| compound | system | functional | remark | decrease in IR intensity per cell (single-line equivalent, matched by peak height) [km/mol] |
|---|---|---|---|---|
| OH-terminated α-cristobalite SiO2(101) with 4.9 single Si-OH groups per nm² | loss peak (mostly the O-H stretch of weakly hydrogen-bonded OH bonded to Si; the lower in wavenumber of 2 such) in the infrared difference spectrum (after less before, reacting groups only, field normal to the surface, 20 cm-1 line width) of the step O-HfBr3* + H → O-HfBr2* + HBr (earlier: HfBr4 binds at O-H and loses Br as HBr), simulation cell of 1.6 nm² | r2SCAN+rVV10 | not checked against measurements; the product may have lower forms | 110 |